| Compound | Space group | Case | Theory | Result |
|---|---|---|---|---|
| Ga₄Al₂P₅Sb | P3m1 | using the Ga₄Al₂As₅Sb cell parameters | GGA-PBEsol | minimum optical phonon frequency ω_min at the Γ point (imaginary modes negative) 41.97 1/cm |
| ordered GeS₀.₄Te₀.₆ | Cm | - | PET-OMat-S (machine-learned potential) | volume 26 Å³/atom |